DFT results

crystal & space group & case & method & remark & surface energy [J/m²] & experiment \\
\hline
(001) FeSi-type RuSi surface & - & 7.0 Å film & GGA-PBE & doubtful: it includes the strain energy of another functional's geometry & 2.08 & - \\
B2 PdCu & Pm-3m & (110) surface, 18.8 Å film & MEAM (force field) & - & 1.48 & - \\
(110) AlCu surface & P4/mmm & 5.9 Å film & PET-OMAD-S (machine-learned potential) & - & 1.27 & - \\
(112̄0) MgGeN₂ surface & P3m1 & 9.7 Å film & PET-OMat-S (machine-learned potential) & - & 1.06 & - \\
(001) Nb surface & - & 14.7 Å film & DFT-LDA & - & 2.74 & Nb (Im-3m): mean surface energy 2.1 J/m² (high temperature, printed temperature unit doubtful) \\
(010) Zr₃CN₂ surface & Immm & 4.6 Å film & GGA-PBE & doubtful: it includes the strain energy of another functional's geometry & 1.50 & - \\
(100) BiVO₄ surface & P4/nbm & 8.4 Å film & GGA-PBEsol & - & 0.29 & - \\
(0001) hcp Cu surface & - & 8.4 Å film & PW91 & doubtful: it includes the strain energy of another functional's geometry & 1.48 & Cu (Fm-3m): mean surface energy 1.67 J/m² (near melting point) \\